Calculated properties

Task: estimate the mBJ result for ordered P2Se0.5S2.5 in C2221.
Answer: theoretical band gap in mBJ 2.81 eV

Q: What does r2SCAN+rVV10 give for MnNaO3 in P1?
A: The volume is 12 Å³/atom.

Q: What does r2SCAN+rVV10 give for TlOs2P2 in I4/mmm?
A: The formation energy is -0.1 eV/atom.

Q: What does r2SCAN give for Ti3Zr3B2S4 in P3m1?
A: The formation energy is -1.4 eV/atom.

Task: estimate the r2SCAN result for Tc2ZrO6 in P-31m.
Answer: density 6.11 g/cm³, energy above competing phases 53 meV/atom and cohesive energy 6.22 eV/atom

Q: What does PBE give for MoNbTi2 in Fm-3m?
A: The bulk modulus is 153 GPa.

Task: estimate the PBE result for Ta3LiB6 in P-1.
Answer: net magnetic moment 0.0 μB/atom

Q: What does PBEsol+U+V (U and V by linear response) give for CoSr2O4 in Ama2 (element: Co)?
A: The largest moment of an atom by PBEsol+U+V is 2.88 μB.

Task: estimate the RPBE result for Ba3Ac2Sb2Se3 in R3m (compare: mixture).
Answer: volume in RPBE 39.47 Å³ per atom and formation energy in RPBE -1.674 eV per atom

Q: What does HSE06 give for KBeBi in P63/mmc?
A: The theoretical least direct gap is 1.25 eV.

Q: What does PBE give for Ta4HoC5 in I4/m?
A: The bulk modulus is 280 GPa.

Q: What does r2SCAN give for AlAsO4 in Cmcm?
A: The density is 4.39 g/cm³, the energy above competing phases is 34 meV/atom and the cohesive energy is 5.11 eV/atom.
As measured, AlAsO4 (alarsite, P3121) has a density of 3.32 g/cm³.

Task: estimate the G0W0@r2SCAN result for SiHS in Fdd2.
Answer: theoretical excess of the least direct gap over the band gap by G0W0, before the exciton 0.07 eV

Task: estimate the r2SCAN+U result for Fe2VSbO6 in P1.
Answer: net magnetic moment 0.6 μB/atom

Q: What does DD-RSH-CAM with spin-orbit coupling give for Ga3PSe3 in Pc?
A: The theoretical excess of the least direct gap over the band gap by DD-RSH-CAM is 0.00 eV.

Q: What does r2SCAN give for brucite-type CoO2H2?
A: The density is 3.86 g/cm³, the energy above competing phases is 50 meV/atom and the cohesive energy is 4.07 eV/atom.
Measurements on it find a density of 3.81 g/cm³ (β, C6 type).

Task: estimate the r2SCAN result for CoNi3KO8 in R-3m (NM calculation).
Answer: shear modulus 36 GPa and Young's modulus 91 GPa

Task: estimate the r2SCAN result for CaO2 in P63/mmc.
Answer: volume 14 Å³/atom

Q: What does HSE06 give for BiNa2K in Fm-3m?
A: The theoretical least direct gap is 0.46 eV.

Q: What does HSE06 give for PdBrCl in P21/c?
A: The theoretical least direct gap is 2.40 eV.

Q: What does r2SCAN give for ReOCN in P31m?
A: The formation energy is -0.3 eV/atom.

Q: What does r2SCAN give for AlZnIrNi in R-3m?
A: The shear modulus is 40 GPa and the Young's modulus is 112 GPa.

Task: estimate the r2SCAN+rVV10 result for fergusonite LuNbO4 in C2/c.
Answer: volume 12 Å³/atom

Task: estimate the r2SCAN result for Ba2SnAs2S6 in P-3.
Answer: volume 28 Å³/atom

Task: estimate the optB86b-vdW result for LaSiI in P-3m1.
Answer: net magnetic moment 0.0 μB/atom

Q: What does r2SCAN+rVV10 give for Cu(OH)F in P21?
A: The density is 4.66 g/cm³, the energy above competing phases is 19 meV/atom and the cohesive energy is 3.86 eV/atom.

Q: What does PBE give for AlGa3Zr in P4/mmm?
A: The bulk modulus is 85 GPa.

Q: What does r2SCAN+rVV10 give for TlCl in Pnma?
A: The shear modulus is 8 GPa and the Young's modulus is 21 GPa.
Measurements on TlCl (Pm-3m) find a shear modulus of 9.3 GPa and a Young's modulus of 24 GPa.

Q: What does r2SCAN+rVV10 give for Na2CdSe2 in P2/m?
A: The formation energy is -1.1 eV/atom.

Task: estimate the r2SCAN result for Ni4MgLi3O8 in R-3m.
Answer: formation energy -1.7 eV/atom

Q: What does r2SCAN give for BaTe3 in P-421m?
A: The formation energy is -1.1 eV/atom.

Q: What does HSE06 give for ZnLi2O2 in P222?
A: The theoretical least direct gap is 4.30 eV.